Computed values

Formula, Case, Theory, Remark, Correlation energy U including structural relaxation [eV]
interstitial O in a-InGaZnO4 cooled at a rate of 270 K ps⁻¹, "at a site where it rests at charge 0 as a peroxide ion, with O bonded to In at 2.16 Å, In at 2.19 Å, Zn at 2.37 Å, and O bonded to Zn at 1.96 Å, Zn at 2.06 Å", HSE06, "a learned potential made the glass; not checked against measurements, and a related check on crystals missed; a single hole may be bound too weakly; one site in one model; a lower form of another sort isn't counted", -0.99